Ti solute at the Σ3 (111)[1-10] STGB in fcc Rh, areal solute density 1/0.75 nm⁻² by r2SCAN (remark: not checked against measurements; the host has moments that may be an artifact) -> free-surface segregation energy from a substitutional site in bulk Rh (negative if bound) (solute at its most stable site on either fracture surface) -0.42 eV
Si at the coincidence interface of Rh(111) with Ti-terminated TiN(111), one solute atom per 1.00 nm², matched at 16:13 surface cells, rotated by 13.9°, TiN strained by -0.4% and -0.4% by r2SCAN (remark: not checked against measurements; an idealized interface, with no sites tried inside the TiN; the conductor would break within itself first) -> free-surface segregation energy from a substitutional site in bulk Rh (negative if bound) (solute on the Rh fracture surface) -0.61 eV